First-principles data

Compound, Space group, System, Functional, Remark, Result, experiment
monoclinic Ga₂AlAsSe₃(010) surface, "Cm, No. 8", 5.8 Å film, LDA, doubtful: the cell's symmetry or starting geometry may have kept it from a lower structure, electron affinity (EA) 4.50 eV, -
trigonal ZrTi₂Pt₃Si₃(112̄0) surface, "P3m1, No. 156", 8.4 Å film, PBEsol, -, γ_surf 2.23 J m-2, -
Heusler TiCu₂Al(110) surface, -, 6.3 Å film, r2SCAN, -, nearest-neighbor distance averaged over all atoms 2.559 Å; extent of the slab's atomic coordinates along the surface normal 4.220 Å; separation of the closest pair of atoms 2.540 Å, -
tetragonal AZTS, "I4̄2m, No. 121", -, N12-SX, -, calculated max. energy gap near EF 1.386 eV; calculated energy separation between the highest filled and lowest empty states 1.386 eV, -
triclinic Ge₆SSe₄Te, "P1, No. 1", "neutral point defect Teᵢ, 24-atom cell, from the pure elements", PET-MAD-S 1.6 (machine-learned potential), -, defect formation enthalpy ΔHf 1.60 eV, -
cubic MgZrCu₄, "F4̄3m, No. 216", "neutral point defect Mg_Zr, 24-atom cell, from the pure elements", PET-OMAD-S (machine-learned potential), -, defect formation enthalpy ΔHf 0.33 eV, -
Cd2ZnSeSTe, Cm, -, Stillinger-Weber (force field), -, transverse elastic wave velocity in the polycrystal 2.314 km s⁻¹; Debye temperature from elastic wave velocities 257.1 K, -
tetragonal MgAgZn₂Se₄, "I4̄2m, No. 121", "neutral point defect Arᵢ, 32-atom cell, from the pure elements", PET-OMat-S (machine-learned potential), "doubtful: the cells may differ in a second way, such as a distortion that only some of them made, so their differences needn't come from the stated change", defect formation enthalpy ΔHf 1.44 eV, -
monoclinic MgAl₂Se₂S₂, "C2, No. 5", -, SCAN, -, me* 0.25 m_e, -
KLaSiSe4, P21, "neutral Se-on-Si antisite, 28-atom cell, from the pure elements", r2SCAN, -, defect formation enthalpy ΔHf 3.51 eV, -
hexagonal Ti₂TaCu₆(112̄0) surface, "P6/mmm, No. 191", 10.9 Å film, HISS, doubtful: it includes the strain energy of another functional's geometry, γ_surf 2.26 J m-2, -
epsilon1-tricopper germanide(001) surface, "Pmmn, No. 59", 13.5 Å film, HSE06, doubtful, electron work function 4.54 eV, "Cu3Ge (Pmmn): work function = 4.47 eV (epitaxial film on sapphire, average value, Kelvin probe force microscopy)"
rhombohedral Mn₂Cr₃AlSe₈, "R3̄m, No. 166", -, PBEsol, -, largest single-site spin moment (m_max) 4.114 μ_B, -
tetragonal RuPt₅(101) surface, "P4/mmm, No. 123", 8.0 Å film, HSE06, -, calculated band gap Eg 0.00 eV, -
tetragonal Sc₄SbTe₃(100) surface, "I4/mmm, No. 139", 14.5 Å film, LDA, -, mean density of states in a window of roughly ±0.2 eV centred on EF 0.659 states/eV per atom, -
hexagonal Ta₃CrSe₈, "P6̄m2, No. 187", -, TASK, not the ground state, largest single-site spin moment (m_max) 3.234 μ_B, -
RbCuO, I4/mmm, "Cd substituting for Cu, 1 in 12", HSE06, doubtful: it includes the strain energy of another functional's geometry, substitution energy E_sub 1.45 eV, -
rhombohedral SrPbSe₂, "R3̄m, No. 166", -, HSE06, -, a 4.403 Å; lattice parameter c 21.64 Å; mass per unit volume 6.208 g/cm3; nearest-neighbor distance averaged over all atoms 3.115 Å; separation of the closest pair of atoms 3.114 Å, -
trigonal Cu₂AsCl(112̄0) surface, "P3m1, No. 156", 10.0 Å film, PBEsol, -, electron work function 5.32 eV, -
tetragonal RhIrAl₄, "P4/mmm, No. 123", "point defect Ru_Rh, 1 in 4", r2SCAN, -, substitution energy E_sub 0.43 eV, -
CoNiCu4, Cm, "(010) surface, 3.7 Å film", r2SCAN, -, mean density of states in a window of roughly ±0.2 eV centred on EF 0.482 states/eV per atom; largest single-site spin moment (m_max) 2.147 μ_B, -
cubic Zr₃TaN, "Pm3̄m, No. 221", -, r2SCAN+SOC, -, calculated band gap Eg 0.00 eV, -
InAl5P3As3, P3m1, -, r2SCAN, -, mean density of states in a window of roughly ±0.4 eV centred on EF 0.206 states/eV per atom, -
monoclinic CaGaI₃(110) surface, "C2/m, No. 12", 12.9 Å film, PBEsol, -, electron affinity (EA) 2.84 eV, -
rutile-type iridium dioxide, -, -, vdW-DF3-opt2, -, mean density of states in a window of roughly ±0.4 eV centred on EF 0.482 states/eV per atom, -
monoclinic MnNiSeS₃, "Cm, No. 8", -, HSE06, -, largest single-site spin moment (m_max) 3.318 μ_B, -
hexagonal CaLaRh₄In₂(112̄0) surface, "P6̄m2, No. 187", 4.5 Å film, r2SCAN, -, mean density of states in a window of roughly ±0.2 eV centred on EF 0.756 states/eV per atom, -
Ni3Ge4, C2/m, -, PBEsol, -, min. optical phonon freq. at Γ (imag. as negative) 115.0 cm⁻¹, -
hexagonal Nb₂PtGa₃, "P6₃/mmc, No. 194", -, r2SCAN, -, ΔEf -0.57 eV atom⁻¹, -
monoclinic BaAgAuS₂, "C2/m, No. 12", "point defect Pb_Au, 1 in 6", PBEsol, -, substitution energy E_sub 0.76 eV, -
triclinic Bi₃Sb₃S₄Te₅, "P1, No. 1", "point defect Si_Bi (next to 3 S and 3 Te), 1 in 6", HSE06+D3(BJ), -, calculated max. energy gap near EF 0.742 eV; calculated energy separation between the highest filled and lowest empty states 0.000 eV, -
hexagonal Mo₂Ru₃Co₃, "P6̄m2, No. 187", "point defect Mn_Mo (site 2 of 2), 1 in 6", HSE06, -, substitution energy E_sub 2.94 eV, -